When Zn on La's site in hexagonal La2O3 (space group P-3m1) (net spin 0 μB at charge -1 and 1 μB at charge -2) is calculated with HSE06 (remark: one charge is never the lowest (negative U); one vibration describes it poorly; the host also self-traps holes; from an extrapolated curve; such barriers missed their lab check, and real ones can be far lower), the activation barrier for capture of a hole at charge -2, Marcus model is 2.00 eV.
When substitutional Se on the O site (SeO) in α-Al<sub>2</sub>O<sub>3</sub> (space group R-3c, rhombohedral) (net spin 0 μB at charge +4 and 1 μB at charge +3) is calculated with DD-r²SCAN (remark: it has rearranged away from the named sites; one charge is never the lowest (negative U); an unsure charge correction; such barriers missed their lab check, and real ones can be far lower), the Marcus barrier for electron capture in charge state +4 is 1.50 eV, the classical h⁺ capture barrier (CCD curve crossing, q<sub>initial</sub> = +3) is 0.50 eV and the activation barrier for capture of a hole at charge +3, Marcus model is 0.47 eV.
We ran DD-r²SCAN on the vacancy–Si complex (VN–SiN) in beta-Si<sub>3</sub>N<sub>4</sub> (on the N site with 3 Si neighbours at a mean 1.73 Å and the N site with 3 Si neighbours at a mean 1.74 Å, net spin 0 μB at charge +2 and 1 μB at charge +1, in a metastable form at charge +1) (remark: such barriers missed their lab check, and real ones can be far lower) and found that its Marcus barrier for electron capture in charge state +2 is 1.77 eV, its classical h⁺ capture barrier (CCD curve crossing, q<sub>initial</sub> = +1) is 1.89 eV and its activation barrier for capture of a hole at charge +1, Marcus model is 1.41 eV.
We ran r2SCAN on an interstitial W atom (W<sub>i</sub>) in GaN (net spin 0 μB at charge +4 and 1 μB at charge +3, in a metastable form at charge +4) (remark: such barriers missed their lab check, and real ones can be far lower) and found that its Marcus barrier for electron capture in charge state +4 is 0.80 eV, its classical h⁺ capture barrier (CCD curve crossing, q<sub>initial</sub> = +3) is 0.03 eV and its activation barrier for capture of a hole at charge +3, Marcus model is 0.03 eV.
We ran r2SCAN on Y on Al's site next to a vacancy of Al in wurtzite AlN (space group P63mc) (net spin 2 μB at charge +1 and 3 μB at charge 0, in a metastable form at charge 0) (remark: the same atoms are lower as another defect; a lower electronic state was found; such barriers missed their lab check, and real ones can be far lower) and found that its Marcus barrier for electron capture in charge state +1 is 0.23 eV and its activation barrier for capture of a hole at charge 0, Marcus model is 0.52 eV.
We ran HISS on Ir on a lattice site (IrGe) in Ge (net spin 0 μB at charge +1 and 1 μB at charge 0) (remark: the carrier changes its orbital on the way; such barriers missed their lab check, and real ones can be far lower) and found that its Marcus barrier for electron capture in charge state +1 is 0.58 eV, its classical h⁺ capture barrier (CCD curve crossing, q<sub>initial</sub> = 0) is 0.12 eV and its activation barrier for capture of a hole at charge 0, Marcus model is 0.12 eV.
When substitutional Re on the Ga site (ReGa) in InGaZnO<sub>4</sub> (space group P2/m, monoclinic) (with its cations ordered, net spin 0 μB at charge +4 and 1 μB at charge +3) is calculated with HSE06 (remark: such barriers missed their lab check, and real ones can be far lower), the Marcus barrier for electron capture in charge state +4 is 0.58 eV, the classical h⁺ capture barrier (CCD curve crossing, q<sub>initial</sub> = +3) is 0.04 eV and the activation barrier for capture of a hole at charge +3, Marcus model is 0.04 eV.
We ran r2SCAN on Te on O's site in monoclinic ZrO2 (space group P21/c) (on the O site with 4 Zr neighbours at a mean 2.21 Å, net spin 1 μB at charge +3 and 0 μB at charge +2, in a metastable form at charge +2) (remark: it has rearranged away from the named sites; one charge is never the lowest (negative U); such barriers missed their lab check, and real ones can be far lower) and found that its Marcus barrier for electron capture in charge state +3 is 0.37 eV.